Formula  Case  Theory  Remark  Transition level above valence band of bixbyite In2O3 (+3/+1) [eV]
an O vacancy with added H near the interface of amorphous Al2O3 on bixbyite In2O3(001)  0.0 Å into the amorphous Al2O3 from interface 2  r2SCAN  one site in one model; the passivant doesn't stay bonded at the defect; includes a wider rearrangement of the stack; its depth differs with its charge; the same calculation in HSE06 missed its lab check  1.55